Simulation summary

1. InBi [P4/nmm], point defect Au<sub>In</sub>, substitution level 1/16: DFT (r2SCAN) (remark: doubtful: it relaxed to a cell whose proportions differ from the given one's by over 8%) density of states within about 0.4 eV of the Fermi energy 0.370 states/eV per atom
2. Hf<sub>6</sub>FeSn<sub>2</sub> [P-62m]: r2SCAN+rVV10 density of states within about 0.4 eV of the Fermi energy 0.788 states/eV per atom
3. VRuCoGa [P4mm]: DFT (r2SCAN) density of states within about 0.4 eV of the Fermi energy 0.551 states/eV per atom, spin polarisation in the vicinity of the Fermi level 72.95 %, highest spin moment of any atom 1.153 μB
4. TaC [P-62m]: hybrid DFT (HSE06) density of states within about 0.4 eV of the Fermi energy 0.357 states/eV per atom
5. Pb<sub>2</sub>CdS<sub>2</sub>Se [I4/mmm], point defect Ga<sub>Pb</sub>, substitution level 1/10: DFT (r2SCAN) density of states within about 0.4 eV of the Fermi energy 0.160 states/eV per atom
6. LaCoPdP2 [Cmme]: DFT (PBEsol) density of states within about 0.4 eV of the Fermi energy 0.459 states/eV per atom
7. C14 HfMn<sub>2</sub> [P6<sub>3</sub>/mmc], vanadium replacing Hf, substitution level 1/12: DFT (PBEsol) density of states within about 0.4 eV of the Fermi energy 1.351 states/eV per atom, total spin moment per cell 0.001 μB, highest spin moment of any atom 0.000 μB
8. LaNi6Si4 [P-6m2], Ga substituting for Si (9-fold site), 1 in 12: DFT (PBEsol) density of states within about 0.4 eV of the Fermi energy 0.563 states/eV per atom